First-principles data

[DFT-r2SCAN] Cu (copper) (space group Fm-3m), interstitial C paired with Zn substituting for Cu, 108-site supercell, 3.14 Å apart, sharing 3 host neighbours, C beside 6 Cu: nearest C–Cu separation = 1.90 Å